DFT results

At the PBE+D3(BJ) level, In6TeSSe4 (Cm) shows an electron effective mass m* of 0.19 m0.
At the DFT (LDA) level, TiSiC2 (P3m1) (+1.2% biaxial strain in the (0001) plane) (remark: doubtful) shows an electron effective mass m* of 0.28 m0.
According to r2SCAN+rVV10, CdZnSe2 (P-4m2) ((001) biaxial strain, ε = +3%) has an electron effective mass m* of 0.10 m0.
According to optB88-vdW, PtSn3S5Se3 (Pm) has an electron effective mass m* of 0.54 m0.
At the RPBE level, CaSrTi2O6 (P4/mmm) shows an electron effective mass m* of 0.58 m0.
At the DFT-PBE level, NaGeNO (Pca21) (+1.5% shear deformation between [001] and [010]) shows an electron effective mass m* of 0.33 m0.
According to DFT-PBEsol, YAlO3 (Pnma) (-2% uniaxial strain along [001]) (remark: doubtful) has an electron effective mass m* of 2.15 m0.
According to DFT-PBEsol, a 2D sheet of palladium ditelluride (PdTe2) (remark: doubtful) has an electron effective mass m* of 1.27 m0.
At the DFT (LDA) level, Ge4S2SeTe (Pm) (remark: doubtful: the gap is so narrow that the bands may be inverted) shows an electron effective mass m* of 0.15 m0.
According to LAK, GaAlAsP (Cm) (+1.5% uniaxial deformation along [100]) has an electron effective mass m* of 0.41 m0.
According to DFT (LDA), GeSi3O8 (C2) (-2.4% strain along the [100] axis, no transverse cell relaxation) has an electron effective mass m* of 0.58 m0.
At the AM05 level, PZT 50/50 (Pb2ZrTiO6) (Fm-3m) (remark: doubtful) shows an electron effective mass m* of 0.69 m0.
At the DFT-PBE level, GeZrO4 (R-3m) shows an electron effective mass m* of 0.48 m0.
According to DFT-PBEsol, Ag5Cl3I2 (Immm) (+2% biaxial strain in the (001) plane) has an electron effective mass m* of 0.20 m0.
According to DFT-PBE, HfZrC2O8 (I-4m2) (under 6 GPa pressure) has an electron effective mass m* of 1.62 m0.
According to SCAN, Al2B2N3P (Pmm2) has an electron effective mass m* of 0.45 m0.
According to SCAN, a 2D sheet of Hf2ZrS6 (remark: doubtful) has an electron effective mass m* of 0.46 m0.
At the rev-vdW-DF2 level, Pb4SSe2Te (Pm) shows an electron effective mass m* of 0.37 m0.
At the DFT-PBE level, HfZrTi2O8 (Pmmm) (+2% biaxial (001) strain at constant perpendicular cell length) shows an electron effective mass m* of 1.06 m0.
According to DFT (LDA), CdGaAlSe4 (I-4) has an electron effective mass m* of 0.15 m0.
At the DFT-r2SCAN level, Sr2HfZrO6 (Amm2) shows an electron effective mass m* of 0.60 m0.
According to mBJ, scandium tantalate (ScTaO4) (P21) (fixed YTaO4 cell) (remark: doubtful) has an electron effective mass m* of 3.53 m0.
According to vdW-DF-cx, Rb3PBr6 (Fm-3m) has an electron effective mass m* of 0.47 m0.
At the DFT (LDA) level, Cs2PbSnI6 (Pmc21) (+1.5% biaxial (001) strain at constant perpendicular cell length) shows an electron effective mass m* of 0.47 m0.